Computed values

Formula & Space group & Functional & Mass per unit volume [g cm⁻³] & E$_{coh}$ [eV atom⁻¹] & DOS at E$_{F}$ [per eV per atom] \\
\hline
W4Al & R-3m & r²SCAN & 16.18 & 7.10 & 0.448 \\